DFT results

In the lab, SnS2 (P-3m1) shows a band gap of 2.22 eV (single crystal, n-type, grown by chlorine vapor transport). PBEsol gives tin(IV) sulfide (Fd-3m) a calculated band gap of 1.06 eV.